When low-density a-InGaZnO4 (ρ = 4.75 g/cm³) (defect-free, melt-quenched sample 2) is calculated with LAK ΔSCF on r2SCAN geometries (remark: such values missed their lab check; a learned potential made the glass), the change in the mean binding-energy difference O 1s less In 3d (relative to crystalline In2O3) is 0.22 eV, the change in the mean binding-energy difference O 1s less Ga 2p (relative to crystalline β-Ga2O3) is -0.25 eV and the change in the mean binding-energy difference O 1s less Zn 2p (relative to crystalline ZnO) is -0.22 eV.